With r²SCAN+rVV10, we obtain for La2AgScTe5 in Cmc21 a calculated spin-orbit-corrected direct band-gap energy of 0.24 eV.
With DFT (r2SCAN), we obtain for rhombohedral SrLa2SnO6 in No. 146 a calculated spin-orbit-corrected direct band-gap energy of 4.51 eV.
With DFT (r2SCAN), we obtain for rhombohedral Rb2GeTeO6 in No. 146 a calculated spin-orbit-corrected direct band-gap energy of 3.67 eV.
Calculations on tetragonal K2MgGeTe4 in No. 121 with r²SCAN+rVV10 yield a calculated spin-orbit-corrected direct band-gap energy of 0.97 eV.
Calculations on orthorhombic CdSnBrCl3 in No. 63 with r²SCAN+rVV10 yield a calculated spin-orbit-corrected direct band-gap energy of 2.65 eV.
Calculations on Pb4La2O7 in P-1 with r²SCAN+rVV10 yield a calculated spin-orbit-corrected direct band-gap energy of 2.54 eV.
With r²SCAN+rVV10, we obtain for monoclinic Cs6Au2HCl3 in No. 12 a calculated spin-orbit-corrected direct band-gap energy of 2.64 eV.
Calculations on trigonal RbPbScBr6 in No. 163 with r²SCAN+rVV10 yield a calculated spin-orbit-corrected direct band-gap energy of 3.20 eV.